DFT results

OH-terminated α-cristobalite SiO2(101) with 4.9 single Si-OH groups per nm², band of the skeletal bend at C bonded to O and Ru (mixed with the skeletal bend at Ru bonded to seven C and O; antisymmetric Ru-C stretch of C bonded to O and Ru; the 2nd highest in wavenumber of 3 such; one mode per cell) at the reacting site after the step O-H* + RuCpEt(CO)2 → O-Ru(C5H5)(CO)2* + C2H6, A_cell = 1.6 nm²
functional: r2SCAN+rVV10
remark: not checked against measurements; the product may have lower forms
infrared intensity per cell for polarization perpendicular to the surface: 0.0 km/mol